[PBEsol on HSE06 geometries] Ga1 In1 O4 Zn1 (P2/m), Mg-Li pair (Mg_Zn–Li_Zn), Ga and Zn ordered in rows, charge +1, spin 1, about Cs symmetry, nucleus: Mg with 5 O at 1.97 to 2.17 Å, part of the defect, 4.11 Å from the atom with the most spin: CQ(²⁵Mg) = -2.33 MHz, net spin within the atom's Voronoi cell = 0.000 electrons
[r²SCAN on HSE06 geometries] MgO (Fm-3m), Ti on Mg's site next to a vacancy of Mg, charge +2, spin 1, about C2v symmetry, nucleus: Mg with 6 O at 2.00 to 2.24 Å, 2.24 Å from the atom with the most spin, mean of 2 alike (remark: HSE06, which gave the structure, may spread the hole too far): CQ(²⁵Mg) = 3.87 MHz, net spin within the atom's Voronoi cell = 0.004 electrons
[HSE06 hybrid DFT] zinc-blende GaP, vacancy-Mg pair (V_P–Mg_Ga), charge -3, spin 1/2, about Cs symmetry, nucleus: Mg with 3 P at 2.59 to 2.64 Å and 3 Ga at 2.80 to 2.95 Å, part of the defect, 2.94 Å from the atom with the most spin: CQ(²⁵Mg) = -2.89 MHz, electric field gradient asymmetry parameter = 0.43, net spin within the atom's Voronoi cell = 0.068 electrons, atomic s spin population ρs (PAW sphere) = -0.001 electrons, integrated p spin density inside the atomic PAW sphere = 0.004 electrons, d-orbital spin population in the atom's PAW sphere = 0.003 electrons
[DD-PBE0 on HSE06 geometries] β-Ga2O3, Mg-Fe pair (Mg_Ga–Fe_Ga), charge 0, spin 2, on the Ga site with 6 O at a mean 2.00 Å and the Ga site with 6 O at a mean 2.00 Å, about C1 symmetry, nucleus: Mg with 6 O at 1.99 to 2.16 Å, part of the defect, 3.05 Å from the atom with the most spin: CQ(²⁵Mg) = 7.54 MHz, net spin within the atom's Voronoi cell = 0.004 electrons
[r²SCAN on HSE06 geometries] monoclinic ZrO2 (P21/c), Mg on Zr's site next to interstitial H, charge 0, spin 1/2, about C1 symmetry, nucleus: Mg with 6 O at 2.05 to 2.35 Å and 1 H at 2.12 Å, part of the defect, 2.56 Å from the atom with the most spin (remark: this charge is never the stable one): CQ(²⁵Mg) = -4.89 MHz, net spin within the atom's Voronoi cell = 0.001 electrons
[HSE06 hybrid DFT] h-BN (P63/mmc), Mg-B pair (Mg_B–B_N), at the measured lattice, charge +2, spin 1/2, about Cs symmetry, nucleus: Mg with 3 N at 2.15 to 2.18 Å and 1 B at 2.28 Å, part of the defect, 2.28 Å from the atom with the most spin (remark: the sign means little, as η is near 1): CQ(²⁵Mg) = 11.7 MHz, electric field gradient asymmetry parameter = 0.92
[PBEsol on HSE06 geometries] monoclinic HfO2 (P21/c), Cu-Mg pair (Cu_i–Mg_Hf), charge 0, spin 1/2, about C1 symmetry, nucleus: Mg with 6 O at 2.01 to 2.33 Å and 1 Cu at 2.46 Å, part of the defect, 2.46 Å from the atom with the most spin: CQ(²⁵Mg) = 4.54 MHz, net spin within the atom's Voronoi cell = -0.002 electrons
[r²SCAN on HSE06 geometries] diamond (C), N-Mg pair (N_C–Mg_C), charge 0, spin 1/2, about Cs symmetry, nucleus: Mg with 1 N at 1.80 Å and 11 C at 1.84 to 2.57 Å, part of the defect, 1.87 Å from the atom with the most spin: CQ(²⁵Mg) = 20.9 MHz, net spin within the atom's Voronoi cell = 0.061 electrons
[PBEsol on HSE06 geometries] wurtzite AlN (P63mc), Mg-Ca pair (Mg_Al–Ca_Al), charge 0, spin 1, about Cs symmetry, nucleus: Mg with 4 N at 2.00 to 2.06 Å, part of the defect, 3.3 Å from the atom with the most spin (remark: the ground state is unsure): CQ(²⁵Mg) = 7.12 MHz, net spin within the atom's Voronoi cell = 0.002 electrons
[r²SCAN on HSE06 geometries] wurtzite GaN (P63mc), Li on Ga's site next to Mg on Ga's site, charge -1, spin 1, about Cs symmetry, nucleus: Mg with 4 N at 2.02 to 2.05 Å, part of the defect, 2.04 Å from the atom with the most spin: CQ(²⁵Mg) = 5.52 MHz, net spin within the atom's Voronoi cell = 0.003 electrons
[HSE06 hybrid DFT] bixbyite In2O3 (Ia-3), Hf on In's site next to Mg on In's site, charge +1, spin 1/2, on the In site with 6 O at a mean 2.18 Å and the In site with 6 O at a mean 2.19 Å, about C1 symmetry, nucleus: Mg with 6 O at 2.12 to 2.20 Å, part of the defect, 2.18 Å from the atom with the most spin: CQ(²⁵Mg) = 6.24 MHz, electric field gradient asymmetry parameter = 0.21, net spin within the atom's Voronoi cell = -0.004 electrons, atomic s spin population ρs (PAW sphere) = -0.001 electrons, integrated p spin density inside the atomic PAW sphere = -0.001 electrons
[DD-PBE0 on HSE06 geometries] 4H-SiC (P63mc), Mg on Si's site next to Ti on Si's site, 4H polytype, charge 0, spin 1, on the quasi-cubic site of Si and the quasi-cubic site of Si, about C1 symmetry, nucleus: Mg with 4 C at 2.04 to 2.14 Å, part of the defect, 2.14 Å from the atom with the most spin (remark: the ground state is unsure): CQ(²⁵Mg) = -13.1 MHz, net spin within the atom's Voronoi cell = 0.097 electrons